DFT results

r²SCAN+rVV10 predicts that SnI2 (Pnma) has an electron effective mass of 0.51 m_e.